DFT results

harmonic transition-state theory on rev-vdW-DF2 run on *CH₃CHNCH₃ → *CH₃CNCH₃ + *H over Cu(111) (remark: this method missed its lab check on barriers) finished: log10 kf(200 °C) in s⁻¹ = 4.0, log10 kf(300 °C) in s⁻¹ = 5.5, log10 kf(400 °C) in s⁻¹ = 6.6, log10 kb (s⁻¹ per site, unit coverages) at 300 °C = 7.6, log₁₀ of the surface reaction probability per collision from the gas phase at 300 °C = -5.0